First-principles data

## Co, slab model of the (0001) surface, ~8 Å thick, outermost Co replaced by Fe
PBEsol results
work function: 5.11 eV

## HfMoP2 (hafnium molybdenum phosphide) (#44), (0 1 0) surface plane, thickness t = 6.8 Å
PBE results
work function: 4.59 eV

## YCI, N substituting for C in a sheet, 25% N
PBEsol results
remark: doubtful
work function: 4.27 eV

## CoSi2 (cobalt silicide), slab model of the (110) surface, ~11 Å thick, outermost Si replaced by Pt
RPBE results
work function: 5.05 eV

## TiZrCN (#123), (1 1 0) surface plane, thickness t = 9.0 Å
r2SCAN+rVV10 results
work function: 3.13 eV

## SiC (#166), (11-20) surface plane, thickness t = 7.7 Å
LDA results
work function: 5.03 eV
experiment: SiC (phase not stated): work function = 3.5 eV (thermionic emission)

## ε-Ag3Sn (#59), (1 0 0) surface plane, thickness t = 7.3 Å
RPBE results
work function: 4.23 eV

## NbWS2Te2, Ta substituting for Nb in a sheet, 16.7% Ta
PBEsol results
remark: doubtful
work function: 4.86 eV

## tetragonal LaC2 (#139), (0 0 1) surface plane, thickness t = 13.1 Å
PBE results
work function: 3.95 eV

## Hf-Ti compound HfTi3 (#194), (0001) surface plane, thickness t = 4.7 Å
r2SCAN results
work function: 4.03 eV

## Au-Ag compound AuAg (#187), (11-20) surface plane, thickness t = 8.6 Å
PBEsol results
work function: 4.68 eV

## CoPd (C2/m), (001) surface, 4.4 Å film
r2SCAN results
work function: 4.76 eV